{"compound": "Cl substituting for Co at the coincidence interface of B20 CoSi(001) with N-terminated TiN(111)", "system": "substituting on the most open Co site, one solute atom per 1.15 nm², matched at 6:15 surface cells, rotated by 0°, TiN strained by 1.5% and -2.4%", "method": "r2SCAN", "remark": "not checked against measurements; an idealized interface, with no sites tried inside the TiN; may not be fully relaxed; the host has moments that may be an artifact; the interface was relaxed in a higher electronic state", "segregation energy from a substitutional site in bulk CoSi (negative if bound) [eV]": -4.14}
{"compound": "B substituting for Si at the coincidence interface of B20 CoSi(001) with Ta-terminated WC-type TaN(0001)", "system": "substituting for Si 1.1 Å from the interface plane, one solute atom per 1.54 nm², matched at 8:21 surface cells, rotated by 0°, TaN strained by -0.5% and -1.5%", "method": "r2SCAN", "remark": "not checked against measurements; an idealized interface, with no sites tried inside the TaN; the host has moments that may be an artifact; the interface was relaxed in a higher electronic state", "segregation energy from a substitutional site in bulk CoSi (negative if bound) [eV]": -0.97}